First-principles data

crystal; space group; case; functional; remark; result
α-quartz SiO2; P3221; Al on Si's site next to F on O's site, charge 0, atom: F with 1 Si at 1.66 Å and 1 Al at 1.89 Å, part of the defect; HSE06 ΔSCF on r2SCAN geometries; such values missed their lab check, which had only other elements; core-level F 1s binding-energy shift (relative to F on O's site at charge +1) -1.68 eV
clean m-ZrO2(-111); -; "F atom (bonded to C; one of 5 alike) of intact adsorbed hexafluoroacetylacetone (enol), coverage 0.75 per nm²"; PBEsol ΔSCF on r2SCAN+rVV10 geometries; "not checked against measurements; at best metastable, as a reacted form is lower"; core-level F 1s binding-energy shift (relative to F bonded to C in gaseous Hhfac, 1.34 Å from its heavy neighbour) -1.42 eV
bare W(110); -; "F atom (bonded to C; one of 5 alike) of intact adsorbed hexafluoroacetylacetone (enol), coverage 0.88 per nm²"; PBEsol ΔSCF on r2SCAN+rVV10 geometries; not checked against measurements; core-level F 1s binding-energy shift (relative to F bonded to C in gaseous Hhfac, 1.34 Å from its heavy neighbour, after adding the adsorbate-free surface's work function) -2.09 eV
m-HfO2; -; indium incorporated on the hafnium sublattice paired with fluorine incorporated on the oxygen sublattice, charge 0, on the O site with 3 Hf at 2.04 to 2.14 Å, atom: F with 2 Hf at 2.13 to 2.15 Å, 1 In at 2.37 Å and 4 O at 2.56 to 2.70 Å, part of the defect; r2SCAN ΔSCF; such values missed their lab check, which had only other elements; "core-level F 1s binding-energy shift (relative to F on O's site at charge +1) -0.58 eV; initial-state part of the F 1s shift (relative to F on O's site at charge +1) -0.55 eV; final-state (screening) part of the F 1s shift (relative to F on O's site at charge +1) -0.03 eV"
clean NiAl(110); -; "F atom (bonded to Si, and to Al of the surface; one of 2 alike) of intact adsorbed SiF4, coverage 1.08 per nm²"; r2SCAN ΔSCF on r2SCAN+rVV10 geometries; "not checked against measurements; partly dissociated, with a bond stretched by over 18%"; "core-level F 1s binding-energy shift (relative to F bonded to Si in gaseous SiF4, after adding the adsorbate-free surface's work function) -4.68 eV; initial-state part of the F 1s shift (relative to F bonded to Si in gaseous SiF4, after adding the adsorbate-free surface's work function) -0.88 eV; final-state (screening) part of the F 1s shift (relative to F bonded to Si in gaseous SiF4, after adding the adsorbate-free surface's work function) -3.80 eV"
pristine Ru(0001); -; F atom (bonded to C) of intact adsorbed CF, coverage 0.99 per nm²; r2SCAN ΔSCF on r2SCAN+rVV10 geometries; not checked against measurements; "core-level F 1s binding-energy shift (relative to F bonded to H in gaseous HF, after adding the adsorbate-free surface's work function) -3.85 eV; initial-state part of the F 1s shift (relative to F bonded to H in gaseous HF, after adding the adsorbate-free surface's work function) 1.40 eV; final-state (screening) part of the F 1s shift (relative to F bonded to H in gaseous HF, after adding the adsorbate-free surface's work function) -5.25 eV"
(2×1)-reconstructed Si(100) surface with each dimer atom capped by one H; -; "F atom (in C4F5; bonded to C; F-C 1.36 Å) of reacted hexafluorobutadiene (split into C4F5 (on Si) and F (on Si)), coverage 0.85 per nm²"; HSE06 ΔSCF on r2SCAN+rVV10 geometries; "not checked against measurements; other products may be lower"; core-level F 1s binding-energy shift (relative to F bonded to C in gaseous C4F6, 1.35 Å from its heavy neighbour) -1.99 eV
non-crystalline Al2O3 carrying 7.2 fluorine atoms per nm² of surface; -; "F atom (in a molecule with no bond to the surface; bonded to Cl; one of 2 alike) of intact adsorbed ClF3, coverage 0.90 per nm²"; r2SCAN ΔSCF on r2SCAN+rVV10 geometries; "not checked against measurements; one small patch, and a learned potential made the glass; the surface is metastable, as it has a lower form; partly dissociated, with a bond stretched by over 18%; a bond of the surface opens; less sure, as electrons probably drifted into a level that the hole pulls down"; "core-level F 1s binding-energy shift (relative to F bonded to Cl in gaseous ClF3, 1.71 Å from its heavy neighbour) 1.66 eV; final-state (screening) part of the F 1s shift (relative to F bonded to Cl in gaseous ClF3, 1.71 Å from its heavy neighbour) -1.19 eV"
pristine Ir(111); -; "F atom (bonded to Ir of the surface; one of 2 alike) of the adsorbed product of the step WF5* → WF4* + F* (earlier: WF6 dissociates at its bond to F), coverage 0.98 per nm²"; RPBE ΔSCF on r2SCAN+rVV10 geometries; "not checked against measurements; the product may have lower forms"; core-level F 1s binding-energy shift (relative to F bonded to W in gaseous WF6, after adding the adsorbate-free surface's work function) -5.96 eV
clean RuAl(110); -; "F atom (in F3S; bonded to S; one of 3 alike) of reacted SF6 (split into F3S (on Ru), 2 × F (on Al and Ru) and F (on Al)), coverage 1.00 per nm²"; r2SCAN ΔSCF on r2SCAN+rVV10 geometries; "not checked against measurements; other products may be lower"; "core-level F 1s binding-energy shift (relative to F bonded to S in gaseous SF6, after adding the adsorbate-free surface's work function) -4.18 eV; initial-state part of the F 1s shift (relative to F bonded to S in gaseous SF6, after adding the adsorbate-free surface's work function) -0.56 eV; final-state (screening) part of the F 1s shift (relative to F bonded to S in gaseous SF6, after adding the adsorbate-free surface's work function) -3.62 eV"
amorphous InGaZnO4 with 6.9 OH per nm²; -; F atom (bonded to Zn and Ga of the surface) of reacted NF3 (split into FNO (with O from the slab, with no bond to the surface), F (on Ga and Zn) and F (on Ga)), coverage 0.86 per nm²; PBEsol ΔSCF on r2SCAN+rVV10 geometries; "not checked against measurements; one small patch, and a learned potential made the glass; the surface is metastable, as it has a lower form; other products may be lower"; core-level F 1s binding-energy shift (relative to F bonded to N in gaseous NF3) -4.98 eV
β-Si3N4(0001) with 6.0 F and 6.0 NH per nm²; -; F atom (bonded to N of the surface) of reacted F2 (split into F (on N) and F (on Si)), coverage 0.67 per nm²; r2SCAN ΔSCF on r2SCAN+rVV10 geometries; "not checked against measurements; other products may be lower; less sure, as electrons probably drifted into a level that the hole pulls down"; "core-level F 1s binding-energy shift (relative to F bonded to F in gaseous F2) -5.97 eV; final-state (screening) part of the F 1s shift (relative to F bonded to F in gaseous F2) -4.03 eV"